First-principles data

C3Nb5Ti (R3)
functional: SevenNet-0 (machine-learned potential)
remark: doubtful: the cell is unstable against strain in DFT
K_0: 198 GPa

Mg4PbSe3Te2 (Cm)
functional: DFT (r2SCAN)
remark: without LO-TO splitting
highest phonon wavenumber at q = 0 (without LO–TO splitting): 294 cm-1